r2SCAN run on monoclinic nickel diphosphide finished: lowest zone-centre optic mode frequency (negative when imaginary) = 120.0 1/cm
PET-OMat-S (machine-learned potential) run on tetragonal PbGe4S5 (I4/mmm) finished: lowest zone-centre optic mode frequency (negative when imaginary) = -132.8 1/cm
SevenNet-0 (machine-learned potential) run on rhombohedral MoSnLi2O6 (R-3) finished: lowest zone-centre optic mode frequency (negative when imaginary) = 68.20 1/cm
LDA run on CdZnTe2 (R3m), +1% biaxial strain in the (0001) plane finished: lowest zone-centre optic mode frequency (negative when imaginary) = 34.87 1/cm